When CNbPTa (P-6m2) is calculated with SevenNet-l3i5 (machine-learned potential) (remark: without LO-TO splitting), the highest zone-center phonon frequency is 487 cm⁻¹. We ran PBE on the (10-10) surface of Al2GaB3N3P3 (P31m) (14.3 Å film) and found that its ionization potential is 4.88 eV.